- AlMe3 adsorbed on amorphous HfO2 with 6.7 F per nm², not dissociated, surface concentration 0.84E14 cm-2: ωB97M-V//r²SCAN+rVV10 (remark: not checked against measurements; one small patch, and a learned potential made the glass; counts from the monomer, though the vapour can be largely dimers; the surface is metastable, as it has a lower form) adsorption energy (negative if bound) -1.76 eV
- SiH4 adsorbed on fluorinated hexagonal La2O3(0001), with 15.0 F per nm², not dissociated, surface concentration 0.83E14 cm-2: r²SCAN+rVV10 (remark: not checked against measurements; one of several forms of this termination; the surface is metastable, as it has a lower form) adsorption energy (negative if bound) -0.31 eV
- C2H2* on Si-terminated CoSi2(111): optB88-vdW//rev-vdW-DF2 (remark: the same calculation in rev-vdW-DF2 missed its lab check) adsorption energy (negative if bound) -2.39 eV, formation energy (against CH4(g) and H2(g)) 2.04 eV
- HfCl4-adsorbed α-quartz SiO2 (0001) surface, 9.7 geminal silanol groups/nm², not dissociated, surface concentration 0.70E14 cm-2: rev-vdW-DF2//r²SCAN+rVV10 (remark: the same calculation in r2SCAN+rVV10 missed its lab check) adsorption energy (negative if bound) -0.83 eV
- AlH(CH3)Br* on Al-terminated Al3Ti(110): RPBE//rev-vdW-DF2 (remark: the same calculation in rev-vdW-DF2 missed its lab check) adsorption energy (negative if bound) -1.17 eV, formation energy (against Al(s), HBr(g), CH4(g) and H2(g)) -1.16 eV
- AlMe2Cl adsorbed on fluorinated monoclinic ZrO2(-111), with 18.0 F per nm², not dissociated, surface concentration 0.75E14 cm-2: RPA+rSE@PBEsol//r²SCAN+rVV10 (remark: not checked against measurements; counts from the monomer, though the vapour can be largely dimers; the surface is metastable, as it has a lower form; at best metastable, as a reacted form is lower in r2SCAN+rVV10; a bond of the surface opens) adsorption energy (negative if bound) -1.39 eV
- SiMe3(NMe2) adsorbed on fluorinated wurtzite ZnO(10-10), with 11.9 F per nm², coverage 0.75 per nm², intact: r²SCAN+rVV10 (remark: not checked against measurements; the surface is metastable, as it has a lower form; a bond of the surface opens) adsorption energy (negative if bound) -1.62 eV
- trisilylamine adsorbed on Si(111), with one H on each top Si atom, not dissociated, surface concentration 0.87E14 cm-2: ωB97M-V//r²SCAN+rVV10 (remark: not checked against measurements) adsorption energy (negative if bound) -0.45 eV
- thiophene adsorbed on bare Cu2O(111), not dissociated, surface concentration 0.81E14 cm-2: HSE06-D3//r²SCAN+rVV10 (remark: not checked against measurements) adsorption energy (negative if bound) -1.48 eV
- Ru(chd)(CO)3 adsorbed on Ru/Si-terminated CsCl-type RuSi(110) precovered with 12.9 Si per nm², 1.7 nm² cell, chd: 1,3-cyclohexadiene: rev-vdW-DF2 (remark: this method missed its lab check on clean surfaces) adsorption energy (negative if bound) -0.72 eV, change in adsorption energy from the clean surface (positive if weaker) -0.09 eV
- CoCp(CO)2 adsorbed on bare Ti(0001), not dissociated, surface concentration 0.84E14 cm-2: rev-vdW-DF2 (remark: the same calculation in r2SCAN+rVV10 missed its lab check; the program warned about an electronic state; partly dissociated, with a bond stretched by over 18%) adsorption energy (negative if bound) -7.82 eV
- Al(CH3)3 adsorbed on Al-terminated RuAl(100) precovered with 2.8 CH3 per nm², 1.07 nm² cell: RPBE//rev-vdW-DF2 (remark: the same calculation in rev-vdW-DF2 missed its lab check on clean surfaces) adsorption energy (negative if bound) -0.40 eV, change in adsorption energy from the clean surface (positive if weaker) 0.15 eV